Computed values

## AgAl3(010) slab (Pmmn), d_slab = 6.0 Å
mTASK results
theoretical band gap: 0.00 eV

## Ca2MgPt2, (100) film, about 9 Å thick, with Cd for the outermost Ca
HSE06 results
theoretical band gap: 0.00 eV

## Bi2InS4Cl(010) slab (C2/m), d_slab = 9.7 Å
LDA results
theoretical band gap: 1.36 eV

## TaVW4 (P4/mmm), (110) surface, 6.7 Å film
HSE06 results
theoretical band gap: 0.00 eV

## TaMoN(101) slab (P4/nmm), d_slab = 11.4 Å
HSE06 results
theoretical band gap: 0.00 eV

## Ti4IrAu(110) slab (P4/mmm), d_slab = 8.6 Å
HSEsol results
theoretical band gap: 0.00 eV

## PdTe, (11-20) film, about 10 Å thick, with Pt for the outermost Pd
r2SCAN+rVV10 results
theoretical band gap: 0.00 eV

## FeCoPt2 (Pmmm)
PBEsol results
theoretical band gap: 0.00 eV

## Ta2Nb2C3 (R-3m), (11-20) surface, 7.8 Å film
HISS results
theoretical band gap: 0.00 eV

## Y3PdCu2(110) slab (P4/mmm), d_slab = 4.9 Å
r2SCAN+rVV10 results
theoretical band gap: 0.00 eV

## SrCuGe(11-20) slab (P63/mmc), d_slab = 4.1 Å
HSE06 results
theoretical band gap: 0.00 eV

## ordered Cd0.2Zn0.8Te(100) slab (I-4), d_slab = 4.9 Å
HSE06 results
theoretical band gap: 2.71 eV

## Mg2NiGa3, (010) film, about 8 Å thick (on the ordered crystal's own axes), with Cd for the outermost Mg
vdW-DF2 results
theoretical band gap: 0.00 eV

## Sr2P (R-3m)
vdW-DF results
theoretical band gap: 0.00 eV

## NdIrSi3 (I4mm)
HSE06 results
theoretical band gap: 0.00 eV

## CaIrNiP2(100) slab (I-4m2), d_slab = 7.9 Å
optB88-vdW results
theoretical band gap: 0.00 eV

## V2MoCr(110) slab (Fm-3m), d_slab = 6.3 Å
HSE06 results
theoretical band gap: 0.00 eV

## MgInBi(001) slab (Pnma), d_slab = 12.8 Å
PBEsol results
theoretical band gap: 0.00 eV

## Na2GaAlO4 (I-4)
HSE06 results
theoretical band gap: 5.24 eV

## InSn3Bi(010) slab (P21/m), d_slab = 6.0 Å
HSE06 results
theoretical band gap: 0.00 eV

## Sr2ZrSnO6(010) slab (P21/c), d_slab = 8.7 Å
HSE06 results
theoretical band gap: 4.15 eV

## K4MgCdSn2(11-20) slab (P-6m2), d_slab = 7.8 Å
HSE06 results
theoretical band gap: 0.16 eV

## Hg8S6TeSe (Pm)
MS1 results
theoretical band gap: 0.00 eV

## Hf2Ni2Ga (P4/mbm)
r2SCAN results
theoretical band gap: 0.00 eV